formula & case & theory & remark & result \\
\hline
CF2 on the TiN(111) surface passivated by a complete layer of NH where the next N layer would be & molecular adsorption, coverage 1.08 nm⁻² & r²SCAN+rVV10 & an idealized termination; at best metastable, as a reacted form is lower in r2SCAN+rVV10 & shortest bond from adsorbate C to surface Ti 2.11 Å; shortest bond from adsorbate C to surface N 1.38 Å; largest change in C-F bond length on adsorption 0.095 Å \\
cyclo[CH2CHCHCHCHCH] adsorbed on Si-terminated C49-TiSi2(021) (axes a < c < b) & - & rev-vdW-DF2 & the surface itself rearranges & shortest bond from adsorbate C to surface Ti 2.31 Å; shortest bond from adsorbate C to surface Si 1.92 Å; longest C-C bond length within the adsorbate 1.55 Å \\